Simulation summary

When L12 NiPt3 (Pm-3m) is calculated with LAK (remark: not the ground state), the magnetization M is 0.56 μB/atom.

We ran DFT (LDA) on SrPbZrRuO<sub>6</sub> (I-4) and found that its magnetization M is 0.20 μB/atom.

When a 2D sheet of ordered CrBr<sub>1.5</sub>Cl<sub>1.5</sub> is calculated with revPBE, the magnetization M is 0.75 μB/atom.

We ran DFT (r2SCAN) on a (110)-oriented film of RuNiAl<sub>2</sub> (about 10 Å thick, with cobalt in place of the outermost aluminum) and found that its magnetization M is 0.62 μB/atom.

When a 2D sheet of VNbS<sub>4</sub> is calculated with DFT (PBE), the magnetization M is 0.22 μB/atom.

We ran DFT (PBE) on Co2Ni2PtCuAl6 (Pmm2) and found that its magnetization M is 0.07 μB/atom.

We ran DFT (PBE) on the (001) surface of rutile CrO2 (P42/mnm) (5.8 Å film) and found that its magnetization M is 0.67 μB/atom.

When RuFe (Pm-3m) is calculated with LDA (VWN), the magnetization M is 1.45 μB/atom.

When NdGaO<sub>3</sub> (R-3c) is calculated with DFT (PBEsol), the magnetization M is 0.60 μB/atom.

When CdMnTe<sub>2</sub> (P312) is calculated with DFT (r2SCAN) (remark: not the ground state), the magnetization M is 1.25 μB/atom.

We ran DFT (LDA) on Mn2SbPSe6 (R3) and found that its magnetization M is 0.79 μB/atom.

We ran DFT (r2SCAN) on the (001) surface of bcc Fe (Im-3m) (14.2 Å film) and found that its magnetization M is 2.71 μB/atom.

We ran LAK on HfTaRu<sub>2</sub>O<sub>8</sub> (C2/m) and found that its magnetization M is 0.25 μB/atom.

We ran DFT (PBE) on NiO (Fm-3m) (remark: not the ground state) and found that its magnetization M is 0.88 μB/atom.

When Co<sub>4</sub>Ag<sub>5</sub>Sn<sub>3</sub> (P3m1) is calculated with DFT (PBE), the magnetization M is 0.39 μB/atom.

We ran DFT (r2SCAN) on the (100) surface of Mn2SiGe (P21) (4.6 Å film) and found that its magnetization M is 1.47 μB/atom.

When a C38-type MnAlGe(001) slab (11.7-Å-thick slab) is calculated with DFT (r2SCAN), the magnetization M is 1.00 μB/atom.

We ran DFT (r2SCAN) on FeCoB (Ima2) and found that its magnetization M is 1.21 μB/atom.

When a La<sub>2</sub>NiS<sub>4</sub>(100) slab (I4/mmm) (4.7-Å-thick slab) is calculated with DFT (PBE), the magnetization M is 0.07 μB/atom.

We ran DFT (PBEsol) on CoMoSi<sub>4</sub> (Cmmm) and found that its magnetization M is 0.08 μB/atom.

When Ba2TiVS6 (P-3m1) is calculated with DFT (r2SCAN), the magnetization M is 0.09 μB/atom.

When a CoPdNi(110) slab (I4mm) (7.3-Å-thick slab) is calculated with DFT (PBE), the magnetization M is 1.01 μB/atom.

When a (0001) film of Ir2Ni (about 13 Å thick ({111} on the underlying cubic axes), with Pd for the outermost Ir) is calculated with RPBE, the magnetization M is 0.21 μB/atom.

We ran DFT (PBEsol) on a GdYN<sub>2</sub>(110) slab (P4/mmm) (7.3-Å-thick slab) and found that its magnetization M is 1.75 μB/atom.

When a 2D sheet of brucite-type H<sub>2</sub>MnO<sub>2</sub> (thickness 1 layer) is calculated with hybrid DFT (HSE06) (remark: not the ground state), the magnetization M is 1.00 μB/atom.

When a (100) film of Pd2Ni3 (about 7 Å thick ({211} on the underlying cubic axes)) is calculated with WC, the magnetization M is 0.58 μB/atom.

When MnFeTi<sub>4</sub>O<sub>8</sub> (F-43m) is calculated with DFT (PBEsol), the magnetization M is 0.48 μB/atom.

When an ilmenite NiTiO<sub>3</sub>(0001) slab (18.1-Å-thick slab) is calculated with DFT (PBEsol), the magnetization M is 0.39 μB/atom.

When Fe<sub>4</sub>Co (I4/m) is calculated with DFT (LDA), the magnetization M is 2.36 μB/atom.

When the (0001) surface of hcp Co (P63/mmc) (15.8 Å film) is calculated with DFT (PBE), the magnetization M is 1.65 μB/atom.

We ran DFT (PBEsol) on CdHfRe<sub>2</sub>Fe<sub>2</sub> (Pm) and found that its magnetization M is 0.43 μB/atom.

We ran DFT (LDA) on a HfCoNiSi<sub>2</sub>(100) slab (I-4m2) (5.5-Å-thick slab) and found that its magnetization M is 0.01 μB/atom.